Computed values

## MgAu2AgAl2 in P-3m1, no. 164
AM05 results
remark: doubtful: it includes the strain energy of another functional's geometry
ΔH_f: -0.38 eV/atom

## CdHg3ZnS5 in R3m, no. 160, at 0.5 GPa
r2SCAN50 results
volume per atom: 23.8 Å3/atom

## CrGa2S4 in P-3m1, no. 164, +1.5% biaxial strain in the (0001) plane, other dimensions held
r2SCAN+rVV10 results
magnetic moment: 0.55 Bohr magnetons per atom

## ScInGa2N4 in Cm, no. 8, on the lattice of ScInAl2N4
HSE06 hybrid DFT results
computed smallest valence-to-conduction band gap at the same k-point: 3.158 eV

## MnNb in Pm-3m
DFT-LDA results
remark: without LO-TO splitting
maximum zone-center phonon frequency (no LO-TO splitting): 235 1/cm

## Cu2In in Cmcm, +1.5% biaxial strain in the (001) plane
PBEsol+D3(BJ) results
volume per atom: 14.2 Å3/atom

## half-Heusler CuMgBi, at 3 GPa
vdW-DF3-opt1 results
computed bandgap energy: 0.00 eV

## CV2 in P-3m1, no. 164, +1% uniaxial strain along [0001]
HSE06 hybrid DFT results
computed bandgap energy: 0.00 eV
lab value: unstrained VC0.5 (alloy, orthorhombic, Pbcn): band gap 0 eV (a metal, no gap)